Computed values

the magnesium selenide/cadmium sulfide heterojunction (substrate: InP(001)) was studied in HSE06 + SOC, where its ΔE<sub>c</sub> (second layer relative to the first layer) equals -1.23 eV, its ΔE<sub>v</sub> (first layer relative to the second layer) equals -0.201 eV, its calculated E<sub>g</sub>(first layer) equals 3.52 eV and its calculated E<sub>g</sub>(second layer) equals 2.09 eV.

Within HSE06 + SOC, Zn0.375Cd0.625Se/Cd0.4375Mg0.5625S0.4375Se0.125Te0.4375 on InP(001) is found to have a ΔE<sub>c</sub> (second layer relative to the first layer) of 0.599 eV, a calculated E<sub>g</sub>(first layer) of 1.62 eV and a calculated E<sub>g</sub>(second layer) of 1.87 eV.